{"compound": "K2TiOS2", "space_group": "Cc, monoclinic", "method": "GGA-PBE", "calculated least direct gap [eV]": 1.86}
{"compound": "BaMg2As2", "space_group": "I4/mmm, tetragonal", "method": "HSE", "calculated least direct gap [eV]": 1.71, "density [g/cm³]": 4.32}